Task: estimate the DFT (r2SCAN) result for H interstitial in amorphous In-Ga-Zn-O (In:Ga:Zn = 2:3:1) (simulation cell of 174 atoms, sample ID 7) (remark: a learned potential made the glass; not checked against measurements; the RPA puts such levels lower in energy).
Answer: +1/-1 charge-state transition level measured downward from the CBM (each charge at its preferred site, non-hydride configurations excluded at -1) -0.95 eV and thermodynamic (+1/-1) level measured downwards from the conduction band minimum, with the site optimized separately for each charge state -0.81 eV

Task: estimate the HSE06//r2SCAN+rVV10 result for the removal of one surface atom as GaF3(g) on rearranged OH-bearing amorphous InGaZnO4 slab with 3.4 F atoms per nm² in place of OH (simulation cell with a 1.16 nm² cross-section parallel to the surface) (remark: not checked against measurements; an upper bound; one patch of a glass that a learned potential made).
Answer: energy of removal at the most favourable site found, using surface ligands where any are needed 5.82 eV

Q: What does DFT (r2SCAN) give for interstitial N at a Σ5 (210)[001] symmetric tilt grain boundary in C1-structured NiSi2 (1 solute atom per 1.30 nm²) (remark: not checked against measurements; the cut leaves faces that lie above the crystal's plain ones)?
A: The Rice-Wang strengthening energy per solute atom (positive = strengthening, negative = embrittling), solute left at its as-cleaved site is 0.23 eV, the solute-induced change in work of separation, without solute migration to a more stable surface site is 0.03 J/m² and the interstitial free-surface segregation energy relative to bulk NiSi2, solute left where the cleavage places it (negative when bound) is -2.46 eV.

Q: What does hybrid DFT (HSE06) give for an O vacancy with added Cl near the interface of amorphous Al2O3 on amorphous InGaZnO4 (0.7 Å into the amorphous InGaZnO4 from interface 2) (remark: one site in one model; a lower structure may be missing; not checked against measurements)?
A: The binding energy E_b referenced to an isolated Cl atom, positive for a bound state, for the Fermi level at the valence band maximum of amorphous InGaZnO4 is 0.63 eV, the dissociation energy for release of a free Cl atom, E_F at midgap of a-InGaZnO4 is 1.94 eV and the energy released on binding a free Cl atom, with the Fermi level at the conduction-band minimum of amorphous InGaZnO4 is 3.25 eV.

Task: estimate the scalar-relativistic CCSD(T) result for an isolated system of one neutral copper atom and one neutral zirconium atom (lowest electronic state found, relative to the separated-atom limit) (remark: not checked against measurements; less sure, as one determinant describes the pair poorly).
Answer: pair potential V(r) at r = 1.6 Å 6.603 eV, pair potential V(r) at r = 1.8 Å 2.024 eV and pair potential V(r) at r = 2 Å -0.159 eV

Task: estimate the ωB97M-V/C-PCM//B3LYP-D4 result for HF2⁻-induced splitting of GeCl2(OH)-OGeH3 (GeO2 model cluster) at its Ge–O bond under aqueous conditions (1 M etchant, 3 more waters treated explicitly, associative channel) (remark: this method missed its lab check).
Answer: Gibbs energy change ΔG for forming the prereaction complex from the separated reactants at 25 °C 25.6 kJ mol⁻¹, G(TS1) − G(separated reactants) for Ge–F formation at 25 °C 29.7 kJ mol⁻¹, relative Gibbs energy of intermediate 1 (adduct, 25 °C, separated reactants = 0) -9.0 kJ mol⁻¹, relative free energy ΔG of transition state 2 (Ge–F bond making accompanied by 3 H transfers) at 25 °C with the separated reactants taken as zero 20.0 kJ mol⁻¹, relative free energy at 25 °C of the adduct formed as the second intermediate, with the sum of the isolated reactants set to zero -29.0 kJ mol⁻¹ and G(TS3, Ge-O breaking) − ΣG(isolated reactants) at 25 °C 2.0 kJ mol⁻¹

Q: What does r2SCAN-D4/SMD//B3LYP-D4 give for the aqueous reaction H2O + Ga(OH)2(NH2)(H2O) → NH3 + Ga(OH)3(H2O) (undissociated molecules at 1 mol/L in pure water, no explicit solvent) (remark: checked against only a few measurements)?
A: The change in Gibbs energy on reaction at 25 °C is 40.7 kJ mol⁻¹.

Q: What does PBEsol on HSE06 geometries give for the C–B complex (C_O–B_Si) in quartz (SiO2) in P3_221 (charge 0, spin 1/2, about C1 symmetry, nucleus: O with 1 C at 1.38 Å and 1 Si at 1.63 Å, 1.38 Å from the atom with the most spin)?
A: The isotropic ¹⁷O HFCC is -7.58 MHz, the axial component of the ¹⁷O hyperfine tensor, (A∥ − A_iso)/2 is -22.7 MHz, the ¹⁷O quadrupole coupling constant is -9.09 MHz and the spin density integrated over the atom's Voronoi cell is 0.131 electrons.

Task: estimate the RPBE//r2SCAN+rVV10 result for the reaction SiCl4(g) → SiCl3* + Cl* (dissociative adsorption) at the two atoms of one dimer (bare Ge and bare Ge) on otherwise H-covered Si(001)-2×1 (2.36 nm² cell) (remark: r2SCAN+rVV10 missed its lab check on barriers).
Answer: barrier height referenced to the adsorbed state 0.64 eV, transition-state energy relative to the separated reactants 0.92 eV, activation energy for the back reaction 1.72 eV and overall energy barrier (largest rise from any state to a later one) 0.92 eV

Task: estimate the PBEsol ΔSCF on r2SCAN+rVV10 geometries result for an S atom (bonded to 2 H, and to Hf of the surface) of intact adsorbed H2S on a-HfO2 with OH coverage of 6.7 nm⁻² (θ = 0.84 nm⁻²) (remark: not checked against measurements; one small patch, and a learned potential made the glass).
Answer: S 2p3/2 BE shift from S with 2 bonded H neighbors in H2S vapor -1.54 eV

Task: estimate the r2SCAN+rVV10//rev-vdW-DF2 result for the transformation of surface-bound Ti(NH)I4 into surface-bound Ti(HI)NI3 on the nitrogen/titanium-terminated (100) face of TiN (remark: the same calculation in rev-vdW-DF2 missed its lab check; a much lower path may exist; only an estimate, as no saddle converged).
Answer: transition-state energy relative to the adsorbed reactant 4.33 eV

Q: What does DFT (PBEsol) give for Fe in Im-3m (under uniaxial tension along [100], all other stress components relaxed)?
A: The smallest Christoffel matrix eigenvalue ρv² over all directions at 16.2% tensile strain is 13.4 GPa.

Q: What does ωB97M-V//ωB97X-D3(BJ) give for the gas-phase dissociation MoMeCl5⁻ → MoMeCl4⁻ + Cl (remark: not checked against measurements; far from the other functionals)?
A: The ΔE_diss(0 K) is 1.70 eV.

Q: What does HISS give for O_i near the a-Al2O3/a-InGaZn4O7 interface (1.4 Å into the amorphous Al2O3 from interface 2, bonded to 2 Al + 1 In at charge +1, bonded to 2 Al + 1 In at charge -2, Fermi level at the VBM of amorphous InGaZn4O7, against O2 molecules) (remark: one site in one model; the defect moves or rebonds away from this site; not checked against measurements)?
A: The formation energy (q = +1) is -0.15 eV and the formation energy (q = 0) is 1.15 eV.

Task: estimate the DFT (r2SCAN) result for an interstitial F atom (F_i) in 4H-SiC (4H polytype, charge state -1) (remark: such values missed their lab check; the frozen core may make Si's shifts 10 to 20% too large).
Answer: initial-state Si 2p BE shift vs. the perfect crystal (avg. of 3 atoms, 1.9 Å from defect center) -0.20 eV, initial-state Si 2p BE shift vs. the perfect crystal (avg. of 3 atoms, 2.6 Å from defect center) -0.33 eV, initial-state Si 2p BE shift vs. the perfect crystal (avg. of 3 atoms, 3.6 Å from defect center) -0.48 eV and initial-state Si 2p BE shift vs. the perfect crystal (avg. of 2 atoms, 4.1 Å from defect center) -0.55 eV

Q: What does r2SCAN+rVV10 on rescaled rev-vdW-DF2 geometries give for Cu in place of one Ni atom 5.2 Å below the ferromagnetic Ni(100) surface (remark: the same calculation in rev-vdW-DF2 missed its lab check on pure metals)?
A: The substitution energy of Cu for Ni relative to solid Cu and ferromagnetic bulk Ni is 0.20 eV.

Task: estimate the rev-vdW-DF2 result for MoCpN adsorbed on Mo/N-terminated β-Mo2N(001) (remark: this method missed its lab check).
Answer: ΔE_f [Mo(s), CH4(g), NH3(g), H2(g) reference] 4.57 eV

Task: estimate the LAK + Landauer transport result for interstitial C in a bcc Mo Σ27 (1 -4 1)/(-11 -4 5) asymmetric GB with 35.4° misorientation (number 43 of 67 candidate sites, most stable first, ranked by a machine-learned force field, solute areal density 0.79 nm⁻²) (remark: the same calculation in r2SCAN missed its lab check on pure metals' clean boundaries).
Answer: excess specific resistance relative to the clean boundary 0.114 fΩ m², RA product 1.11 fΩ m², 1 − T̄ for electrons incident from the (1 -4 1) grain (T̄ = mean transmission probability) 57.0 %, 1 − T̄ for electrons incident from the (-11 -4 5) grain (T̄ = mean transmission probability) 56.2 % and Landauer conductance per unit area 0.5099 ×10¹⁵ S/m²

Task: estimate the RPBE//r2SCAN+rVV10 result for the reaction O-H* + Sn(NMe2)4 → O-Sn(NMe2)3* + HNMe2 (first ligand exchange) on hydroxylated rutile-phase SnO2(110) bearing 4.7 terminal and 4.7 bridging OH groups per nm² (cell cross-section 1.29 nm² parallel to the surface) (remark: not checked against measurements; other bonds change too; sensitive to the slab's thickness).
Answer: energy of reaction between isolated reactants and isolated products 0.03 eV, reaction energy ΔE, separated reactants → adsorbed products (before desorption) 0.26 eV and energy required to desorb the gaseous product -0.23 eV

Task: estimate the rev-vdW-DF2 result for Zn substituting for one Ni atom at a depth of 5.0 Å in Ni/Si-terminated NiSi(010) (axes chosen so that b < a < c) (remark: this method missed its lab check on pure metals).
Answer: substitution energy of Zn for Ni relative to solid Zn and ferromagnetic bulk Ni 2.07 eV

Q: What does transition-state theory on r2SCAN+rVV10 give for the reaction N-H* + Ru(EtCp)2 → N-Ru(EtCp)* + EtCpH (Ru(EtCp)2 = bis(ethylcyclopentadienyl)ruthenium) at a full inhibitor layer of acetic acid (bound by AcOH + NH2* → C2H3O2* + NH3; 4.3 per nm²) on amorphous Si3N4 film surface with NH2 and NH site densities of 4.3 and 4.3 nm⁻², respectively (1.16 nm² periodic slab, gas held at 10 Pa) (remark: not checked against measurements; a spectator ligand has slipped on or left its metal; its edge-sharing tetrahedra may be unusually reactive; one patch of a glass that a learned potential made; the slab has a lower form; with estimated vibrations)?
A: The log10 of net reaction events per site per second at 150 °C, disregarding competing reactions is -27.3, the log10 of net reaction events per site per second at 250 °C, disregarding competing reactions is -22.3 and the log10 of net reaction events per site per second at 350 °C, disregarding competing reactions is -19.0.

Q: What does transition-state theory on rev-vdW-DF2//r2SCAN+rVV10 (no better than guessing on published processes) give for the initial uptake of tricarbonyl(trimethylenemethane)ruthenium with no inhibitor on clean Pt(111) compared with amorphous SiO2 with an OH density of 4.1 nm⁻² (P_prec = 10 Pa) (remark: this method missed its lab check on sticking probabilities; first steps on ideal surfaces, not a film's selectivity; one patch of a glass that a learned potential made; the reference surface relaxed to a lower form; the slab has a lower form; this approach missed its lab check on selectivity; uptake on Pt(111) may be too high)?
A: The log10 of the ratio of the uptake rate on Pt(111) to that on SiO2 at 150 °C is 8.7.

Q: What does hybrid DFT (HSE06) give for O-deficient, Sm-doped monoclinic HfO2 (P21/c), 12.5% of cation sites holding Sm and 3.12% of O sites empty for charge neutrality (zero stress, one Hf28Sm4O62 special quasirandom structure (SQS)) (remark: not checked against measurements; 4f levels left out)?
A: The calculated energy gap (counting any defect levels) is 5.35 eV.

Q: What does ωB97M-V/SMD//B3LYP-D4 give for the HF + GeH(OH)2(SiH3) reaction yielding GeHF(OH)2 + SiH4 in water (solutes in molecular (undissociated) form, 1 M in pure water, implicit solvation only) (remark: checked against only a few measurements; the continuum hydrates HF too weakly)?
A: The change in Gibbs energy on reaction at 25 °C is -70.3 kJ mol⁻¹ and the electronic energy change of the reaction is -62.1 kJ mol⁻¹.

Q: What does PBE0-D3(BJ)//ωB97X-D3(BJ) give for the gas-phase dissociative ionization e⁻ + CH3CO → CMe⁺ + O + 2 e⁻ (parent molecule: acetyl radical) (remark: not checked against measurements)?
A: The minimum energy thermochemically required for the reaction at 0 K is 16.44 eV.

Q: What does r2SCAN ΔSCF on r2SCAN+rVV10 geometries give for a Hf atom (in Cl3Hf; bonded to 3 Cl, and to 2 O of the surface) of the adsorbed product of the step O-H* + HfCl4 → O-HfCl3* + HCl on GaAs(110) with one OH on each surface Ga atom and one H on each surface As atom (θ = 0.74 nm⁻²) (remark: not checked against measurements; the surface is metastable, as it has a lower form; the product may have lower forms; less sure for a transition metal in a compound)?
A: The Hf 4f7/2 BE shift from Hf with 4 bonded Cl neighbors in HfCl4 vapor is -2.91 eV, the initial-state component of the Hf 4f7/2 binding energy shift with respect to Hf coordinated by 4 Cl atoms in gaseous HfCl4 is -1.61 eV and the Hf 4f7/2 final-state shift (screening part only) vs. Hf bonded to 4 Cl in HfCl4(g) is -1.30 eV.

Q: What does ωB97M-V//ωB97X-D3(BJ) give for gaseous Fe(CO)4(CNMe) (name: tetracarbonyl(methyl isocyanide)iron)?
A: The Fe 3d component of the MO hosting the attached electron after dissociation of the anion is 51 %, the C 2p component of the MO hosting the attached electron after dissociation of the anion is 26 %, the O 2p component of the MO hosting the attached electron after dissociation of the anion is 16 % and the √⟨r²⟩ for the orbital holding the added electron in the fragmented anion is 1.6 angstrom.

Task: estimate the harmonic transition-state theory on RPBE//rev-vdW-DF2 result for the ligand-loss step Al(CH3CH(CH2)CH3)3I(ad) → Al(CH3CH(CH2)CH3)2I(ad) + CH3CH(CH2)CH3(ad) on the Al-terminated Al3Ti(110) slab.
Answer: base-10 logarithm of the forward reaction rate constant in s⁻¹ at 200 °C -1.8, base-10 logarithm of the forward reaction rate constant in s⁻¹ at 300 °C 0.6, base-10 logarithm of the forward reaction rate constant in s⁻¹ at 400 °C 2.2 and 300 °C reverse rate constant per site at unit coverages, log10(k/s⁻¹) -0.9

Q: What does RPBE//r2SCAN+rVV10 give for the reaction O-H* + Ru(EtCp)2 → O-Ru(EtCp)* + EtCpH (first ligand exchange) on hydroxyl-terminated α-Al2O3(0001), 15.3 bridging OH per nm² (cell cross-section 1.37 nm² parallel to the surface) (remark: r2SCAN+rVV10 missed its lab check on barriers)?
A: The barrier height referenced to the adsorbed state is 3.89 eV, the transition-state energy relative to the separated reactants is 4.35 eV and the reverse activation energy from the adsorbed products is 0.67 eV.

Q: What does TASK on r2SCAN geometries give for F-43m SiGe containing 3.7×10²⁰ cm⁻³ of Sb_Ge defects (1.56% of Ge sites) (ordered alloy supercell, periodic charge-neutral doping, pristine r2SCAN lattice constants, SOC not included) (remark: not checked against measurements)?
A: The Fermi energy E_F above the conduction-band minimum (CBM) is 0.143 eV.

Q: What does PBE0-D3(BJ) on r2SCAN+rVV10 geometries give for the reaction Si-O + HCl → Si-Cl + H-O of one molecule with one Si-O bond in phosphosilicate glass with one P to eight Si (modelled as Si32P4O74) (lowest found in a search over such bonds) (remark: barely checked against measurements; the glass is a bond-switching model; probably about 0.2 eV too low, to judge by coupled cluster on molecules)?
A: The E_TS (vs. free gas + empty glass) is 0.64 eV.

Task: estimate the r2SCAN+rVV10//rev-vdW-DF2 result for the P(CH3)2* fragmentation step giving PCH3* + CH3* on a θ-CuAl2(001) slab terminated by Al (remark: the same calculation in rev-vdW-DF2 missed its lab check).
Answer: transition-state energy relative to the adsorbed reactant 1.44 eV